Calculated properties

r²SCAN run on LaMgGa6 [Pmm2] finished: Mg quadrupolar coupling magnitude = 3.84 MHz, Mg NQR frequency ν_NQR (highest line) = 1.13 MHz
r2SCAN+rVV10 run on BaCuSb2Te4 [Cmcm] finished: Cu quadrupolar coupling magnitude = 14.6 MHz, Cu NQR frequency ν_NQR (highest line) = 7.32 MHz, electric field gradient (EFG) Vzz at antimony nuclei = 8.79 ×10²¹ V/m², ηQ(Sb) = 0.52, Sb quadrupolar coupling magnitude = 115 MHz, Sb NQR frequency ν_NQR (highest line) = 33.1 MHz
r²SCAN run on NaCeS2 [R-3m] finished: S quadrupolar coupling magnitude = 0.143 MHz, S NQR frequency ν_NQR (highest line) = 0.071 MHz
r2SCAN+rVV10 run on RbK2ZnCl5 [I4/mcm] finished: K quadrupolar coupling magnitude = 2.47 MHz, K NQR frequency ν_NQR (highest line) = 1.24 MHz, electric field gradient (EFG) Vzz at zinc nuclei = -1.61 ×10²¹ V/m², ηQ(Zn) = 0.00, Zn quadrupolar coupling magnitude = 4.75 MHz, Zn NQR frequency ν_NQR (highest line) = 1.43 MHz
r²SCAN run on Sr2MgIn3Al4 [P-4m2] finished: Mg quadrupolar coupling magnitude = 6.44 MHz, Mg NQR frequency ν_NQR (highest line) = 1.93 MHz
r²SCAN run on Mg4IrCu [I422] finished: Cu quadrupolar coupling magnitude = 59.1 MHz, Cu NQR frequency ν_NQR (highest line) = 29.6 MHz
r²SCAN run on Hf3Ir2Ga3 [P-62m] finished: Ga quadrupolar coupling magnitude = 28.1 MHz, Ga NQR frequency ν_NQR (highest line) = 14.0 MHz
r2SCAN+U run on Sr6NiRu2O12 [C2/m] finished: Ru quadrupolar coupling magnitude = 8.92 MHz, Ru NQR frequency ν_NQR (highest line) = 2.39 MHz
r²SCAN run on Lu3Au3Sb4 [I-43d] finished: Sb quadrupolar coupling magnitude = 298 MHz, Sb NQR frequency ν_NQR (highest line) = 89.3 MHz
r²SCAN run on Mg2Mn3TiS8 [C2/m] finished: Ti quadrupolar coupling magnitude = 13.6 MHz, Ti NQR frequency ν_NQR (highest line) = 2.91 MHz
r²SCAN run on Fe4RhPd4 [I4/mmm] finished: Pd quadrupolar coupling magnitude = 49.0 MHz, Pd NQR frequency ν_NQR (highest line) = 14.5 MHz
r²SCAN run on LaCuPF [P4/nmm] finished: Cu quadrupolar coupling magnitude = 1.31 MHz, Cu NQR frequency ν_NQR (highest line) = 0.656 MHz, electric field gradient (EFG) Vzz at phosphorus nuclei = 0.75 ×10²¹ V/m², ηQ(P) = 0.00, electric field gradient (EFG) Vzz at fluorine nuclei = 1.74 ×10²¹ V/m², ηQ(F) = 0.00
r²SCAN run on Nb2MoSn [P42/mmc] finished: Mo quadrupolar coupling magnitude = 0.841 MHz, Mo NQR frequency ν_NQR (highest line) = 0.252 MHz, electric field gradient (EFG) Vzz at tin nuclei = -3.09 ×10²¹ V/m², ηQ(Sn) = 0.51
r²SCAN run on SrPd2AsP [I4mm] finished: As quadrupolar coupling magnitude = 114 MHz, As NQR frequency ν_NQR (highest line) = 56.9 MHz, electric field gradient (EFG) Vzz at phosphorus nuclei = 5.32 ×10²¹ V/m², ηQ(P) = 0.00
r²SCAN run on LiBaClF2 [Cmcm] finished: Ba quadrupolar coupling magnitude = 42.1 MHz, Ba NQR frequency ν_NQR (highest line) = 21.3 MHz, electric field gradient (EFG) Vzz at chlorine nuclei = -1.54 ×10²¹ V/m², ηQ(Cl) = 0.84, Cl quadrupolar coupling magnitude = 3.04 MHz, Cl NQR frequency ν_NQR (highest line) = 1.69 MHz
r²SCAN run on ScTiCu4ZnGa [P4/mmm] finished: Ga quadrupolar coupling magnitude = 3.53 MHz, Ga NQR frequency ν_NQR (highest line) = 1.76 MHz